Calculated properties

r2SCAN+rVV10 run on W2MoSe6 in #187 finished: mean Bader basin volume (W) = 14.2 Å³, mean Bader basin volume (Mo) = 13.8 Å³, mean Bader basin volume (Se) = 24.9 Å³
r²SCAN run on Sr2Mg2Ag15 in #166 finished: mean Bader basin volume (Sr) = 20.1 Å³, mean Bader basin volume (Mg) = 8.8 Å³, mean Bader basin volume (Ag) = 21.8 Å³
r²SCAN run on zincospiroffite (Zn2Te3O8) finished: mean Bader basin volume (Zn) = 9.4 Å³, mean Bader basin volume (Te) = 19.9 Å³, mean Bader basin volume (O) = 14.2 Å³
r²SCAN run on Nb2V2W in #63 finished: mean Bader basin volume (Nb) = 16.0 Å³, mean Bader basin volume (V) = 13.1 Å³, mean Bader basin volume (W) = 20.5 Å³
r2SCAN+rVV10 run on bismuth sulphide (Bi2S3) in #166 finished: mean Bader basin volume (Bi) = 22.3 Å³, mean Bader basin volume (S) = 28.7 Å³
r²SCAN run on MnFePt2 in #65 finished: mean Bader basin volume (Mn) = 9.9 Å³, mean Bader basin volume (Fe) = 10.2 Å³, mean Bader basin volume (Pt) = 18.5 Å³
r²SCAN run on Zr4RuRh3 in #123 finished: mean Bader basin volume (Zr) = 13.4 Å³, mean Bader basin volume (Ru) = 21.8 Å³, mean Bader basin volume (Rh) = 21.6 Å³
r²SCAN run on Hf3Ta3N in #227 finished: mean Bader basin volume (Hf) = 15.6 Å³, mean Bader basin volume (Ta) = 21.0 Å³, mean Bader basin volume (N) = 12.8 Å³
r2SCAN+rVV10 run on HfBi2 in #140 finished: mean Bader basin volume (Hf) = 17.0 Å³, mean Bader basin volume (Bi) = 30.3 Å³
r²SCAN run on YMnGa4 in Pmma finished: mean Bader basin volume (Y) = 16.3 Å³, mean Bader basin volume (Mn) = 14.0 Å³, mean Bader basin volume (Ga) = 18.9 Å³
r2SCAN+U run on KLuCoO3 in #63 finished: mean Bader basin volume (K) = 20.5 Å³, mean Bader basin volume (Lu) = 12.1 Å³, mean Bader basin volume (Co) = 11.1 Å³, mean Bader basin volume (O) = 16.9 Å³
r²SCAN run on ScRhIr2B2 in #65 finished: mean Bader basin volume (Sc) = 11.3 Å³, mean Bader basin volume (Rh) = 15.8 Å³, mean Bader basin volume (Ir) = 18.0 Å³, mean Bader basin volume (B) = 6.7 Å³
r²SCAN run on LaNb2Ir2 in #139 finished: mean Bader basin volume (La) = 22.1 Å³, mean Bader basin volume (Nb) = 15.3 Å³, mean Bader basin volume (Ir) = 26.8 Å³
r2SCAN+rVV10 run on RbBiBeS3 in #11 finished: mean Bader basin volume (Rb) = 27.1 Å³, mean Bader basin volume (Bi) = 22.3 Å³, mean Bader basin volume (Be) = 2.2 Å³, mean Bader basin volume (S) = 32.5 Å³
r²SCAN run on V5Cr in #65 finished: mean Bader basin volume (V) = 12.7 Å³, mean Bader basin volume (Cr) = 14.6 Å³
r²SCAN run on LiPrSn2 in #63 finished: mean Bader basin volume (Li) = 3.3 Å³, mean Bader basin volume (Pr) = 24.6 Å³, mean Bader basin volume (Sn) = 35.2 Å³
r²SCAN run on Th4Ge3N2 in #12 finished: mean Bader basin volume (Th) = 23.8 Å³, mean Bader basin volume (Ge) = 31.4 Å³, mean Bader basin volume (N) = 13.9 Å³
r²SCAN run on Sr2Ni3CuGe2 in #156 finished: mean Bader basin volume (Sr) = 20.4 Å³, mean Bader basin volume (Ni) = 17.2 Å³, mean Bader basin volume (Cu) = 17.3 Å³, mean Bader basin volume (Ge) = 22.4 Å³
r2SCAN+rVV10 run on ZnInAsTe in #160 finished: mean Bader basin volume (Zn) = 16.7 Å³, mean Bader basin volume (In) = 23.7 Å³, mean Bader basin volume (As) = 31.9 Å³, mean Bader basin volume (Te) = 40.4 Å³
r2SCAN+rVV10 run on Sr3Ca2Bi4 in #14 finished: mean Bader basin volume (Sr) = 22.0 Å³, mean Bader basin volume (Ca) = 16.2 Å³, mean Bader basin volume (Bi) = 53.7 Å³
r²SCAN run on SrIr2GaGe in #129 finished: mean Bader basin volume (Sr) = 16.9 Å³, mean Bader basin volume (Ir) = 23.7 Å³, mean Bader basin volume (Ga) = 14.2 Å³, mean Bader basin volume (Ge) = 15.2 Å³
r2SCAN+rVV10 run on 2H-CrS2 in P63/mmc finished: mean Bader basin volume (Cr) = 8.8 Å³, mean Bader basin volume (S) = 21.0 Å³
r²SCAN run on Ca7Sn3O2 in #65 finished: mean Bader basin volume (Ca) = 14.6 Å³, mean Bader basin volume (Sn) = 49.2 Å³, mean Bader basin volume (O) = 16.1 Å³
r²SCAN run on La4PtAg3 in #123 finished: mean Bader basin volume (La) = 23.8 Å³, mean Bader basin volume (Pt) = 29.7 Å³, mean Bader basin volume (Ag) = 30.0 Å³
r2SCAN+rVV10 run on Pd3AuTe8 in #12 finished: mean Bader basin volume (Pd) = 18.4 Å³, mean Bader basin volume (Au) = 22.2 Å³, mean Bader basin volume (Te) = 27.5 Å³
r2SCAN+U run on Mn5VO8 in #12 finished: mean Bader basin volume (Mn) = 9.3 Å³, mean Bader basin volume (V) = 7.6 Å³, mean Bader basin volume (O) = 13.5 Å³
r²SCAN run on Ru3IrGa4 in Pmmm finished: mean Bader basin volume (Ru) = 16.1 Å³, mean Bader basin volume (Ir) = 18.1 Å³, mean Bader basin volume (Ga) = 10.5 Å³
r²SCAN run on MnFe3 in #225 finished: mean Bader basin volume (Mn) = 11.9 Å³, mean Bader basin volume (Fe) = 12.7 Å³
r²SCAN run on Ca2MgIr2Sn3 in #8 finished: mean Bader basin volume (Ca) = 14.2 Å³, mean Bader basin volume (Mg) = 7.7 Å³, mean Bader basin volume (Ir) = 30.9 Å³, mean Bader basin volume (Sn) = 26.6 Å³
r2SCAN+rVV10 run on stannic sulfate (Sn(SO4)2) in #12 finished: mean Bader basin volume (Sn) = 10.6 Å³, mean Bader basin volume (S) = 3.6 Å³, mean Bader basin volume (O) = 15.3 Å³
r²SCAN run on Sr2In3Sn2 in C2/m finished: mean Bader basin volume (Sr) = 21.1 Å³, mean Bader basin volume (In) = 31.7 Å³, mean Bader basin volume (Sn) = 37.7 Å³
r²SCAN run on YbFeGe in #12 finished: mean Bader basin volume (Yb) = 17.2 Å³, mean Bader basin volume (Fe) = 18.3 Å³, mean Bader basin volume (Ge) = 23.0 Å³